Calculated properties

We ran DD-PBE0 on HSE06 geometries on a complex of substitutional oxygen and substitutional aluminum in cubic diamond (carbon) (charge 0, spin 1/2, about Cs symmetry, nucleus: C with 4 C at 1.53 to 1.55 Å, 2.32 Å from the atom with the most spin, mean of 2 alike) and found that its ¹³C isotropic hyperfine parameter a_iso is 41.6 MHz, its ¹³C anisotropic hyperfine parameter b (A∥ = a + 2b) is 5.03 MHz and its Voronoi spin population of the atom is 0.042 electrons. We ran r²SCAN-D4//ωB97X-D3(BJ) on the gas-phase dissociative electron attachment e⁻ + P(NH2)(NHtBu)2 → P(NH2)(NHtBu) + NHtBu⁻ (remark: not checked against measurements) and found that its thermochemical threshold at 0 K is 2.30 eV. When a complex of a zinc dopant on a tin site and a nitrogen dopant on an oxygen site in rutile stannic oxide in P42/mnm (charge -2, spin 1/2, about C2v symmetry, nucleus: Zn with 1 N at 2.06 Å and 5 O at 2.06 to 2.14 Å, part of the defect, 2.06 Å from the atom with the most spin) is calculated with PBEsol on HSE06 geometries, the Voronoi spin population of the atom is 0.005 electrons. When the reaction Si2H6* → SiH3SiH2* + H* on Si-terminated MnP-type RhSi(011) (axes b < a < c) precovered with 4.4 PF3 per nm² (1.58 nm² surface supercell) is calculated with harmonic transition-state theory on optB88-vdW//rev-vdW-DF2 (remark: the same calculation in rev-vdW-DF2 missed its lab check on clean surfaces' barriers; an adsorbed state may be short-lived), the log10(k_f/s⁻¹) at 200 °C is 8.7, the log10(k_f/s⁻¹) at 300 °C is 9.1, the log10(k_f/s⁻¹) at 400 °C is 9.4 and the log10 of the site-normalized backward rate constant in s⁻¹ at unit coverages, 300 °C is 9.2. We ran LDA on r²SCAN+rVV10 geometries on a free-standing (101) film of 6 cation layers cut from tetragonal (P42/nmc) Hf0.5Zr0.5O2 (indexed on a 3.6 × 3.6 × 5.2 Å cell, Hf and Zr in alternate planes, bare, doped with 1 Zn for Hf and 1 O vacancy per 45 Å² cell, dopants in the second cation layer) (remark: the same calculation in r2SCAN+rVV10 missed its lab check; the doped film is only metastable; the doped film is only metastable with the dopants in the middle; includes a rearrangement of a face with the dopants in the middle) and found that its E_seg relative to the middle of the film (negative means favorable) is -1.013 eV per Zn. When Ti-doped 2H-MoS2 (P63/mmc, 12.5% of Mo sites substituted, 2.3×10²¹ cm⁻³) (bulk layered crystal, neutral periodic doping, lattice not relaxed after doping (undoped r2SCAN+rVV10), site symmetry -6m2) is calculated with r²SCAN+rVV10 (remark: not checked against measurements), the ⟨d_NN⟩ around Ti is 2.396 angstrom, the distance of Ti from the ideal lattice position is 0.00 angstrom and the avg. NN bond length of the replaced host atom (undoped) is 2.405 angstrom. We ran HSE06 ΔSCF on r²SCAN+rVV10 geometries on a surface In atom (bonded to 4 O, and to F of the adsorbate; 1.0 Å below the adsorbate-free surface's top heavy atom) beside reacted F2 (split into 2 × F (on In)) on bare bixbyite In2O3(111) (coverage 0.56 per nm²) (remark: its lab check passed, but had no case like this; its calibration, in a metal, may not carry over; other products may be lower) and found that its binding energy E_b of the indium 3d5/2 level with respect to the vacuum level of the surface without adsorbates (calibrated to one measured line) is 450.32 eV. When interstitial H near the interface of pseudomorphic Ge on Si(001) (bonded to 2 Si (charge +1) or 1 Si (charge -1), 6.8 Å into Si from interface 1) is calculated with hybrid DFT (HSE06) (remark: one site in one model; one charge is only metastable; this method missed its lab check), the vertical CTL (0 → +1) referenced to the Ge VBM is -0.08 eV, the relaxation energy after the vertical transition from charge 0 to +1 is 0.05 eV and the offset ΔQ of the potential energy minima in the configuration coordinate diagram, +1/0 is 0.8 amu^½ Å. When the recoil ejection of Mo from the surface of initially bare Mo(110), then modified (added F: 3.6 per nm²) (kick along the outward normal to the Mo atom, which has 10 Mo-Mo and 1 Mo-F bonds to the surface and lies 1.43 Å below the highest atom, 0.84 nm² cell at 0 K, one trajectory after a recoil of 8.331 eV) is calculated with r²SCAN molecular dynamics, the sphere-integrated magnetic moment on the Mo after 137.81 fs is 4.44 μB, the sphere-integrated magnetic moment on the Mo after 177.04 fs is 4.51 μB and the sphere-integrated magnetic moment on the Mo after 229.35 fs is 4.55 μB. We ran hybrid DFT (HSE06) on N_O defect near the interface between amorphous Al2O3 and the amorphous In3GaZn2O8 beneath it (0.1 Å deep in a-In3GaZn2O8, measured from interface 1) (remark: one site in one model; includes a wider rearrangement of the stack; an unsure charge correction; its depth differs with its charge; this method missed its lab check) and found that its defect level (+5/+4) above E_V of a-In3GaZn2O8 is 1.16 eV. We ran hybrid DFT (HSE06) on Pb on Zr's site in monoclinic ZrO2 in P21/c (charge +1, spin 1/2, about C1 symmetry, nucleus: Zr with 7 O at 2.08 to 2.23 Å, 2.08 Å from the atom with the most spin) (remark: the isotropic part is numerically unsure by about 3 MHz; the isotropic part lacks core polarization) and found that its ⁹¹Zr principal hyperfine coupling constant of smallest magnitude is 10.7 MHz, its intermediate-magnitude principal value of the ⁹¹Zr hyperfine tensor is 12.2 MHz and its largest-magnitude principal value of the ⁹¹Zr hyperfine tensor is 13.3 MHz. We ran hybrid DFT (HSE06) on copper at an interstitial site in α-germanium monoselenide (remark: a lower state may be missing; less sure for a partly filled d or f shell; this method missed its lab check) and found that its (1+/1-) defect level below the bottom of the conduction band is 0.30 eV.